DFT results

Crystal, Space group, Case, Theory, Remark, Result
tetragonal F2 Ga2 Mo1 O8 W1, "P-4m2, tetragonal", uniaxial [100] strain of +0.8%, HSE06, -, lattice parameter c 4.020 angstrom; calculated density 5.241 g/cm3; average nearest-neighbour interatomic distance 1.807 angstrom; min. F–1NN distance 1.936 angstrom; largest F–ligand distance in the first coordination shell 2.085 angstrom; average strain perpendicular to the loading direction -0.245 %
trigonal Ca1 I6 Rb1 Sb1, "P312, trigonal", "(0001) biaxial strain, ε = -0.75%", PET-OMAD-S (machine-learned potential), without LO-TO splitting, ω_max(Γ) 187 cm^-1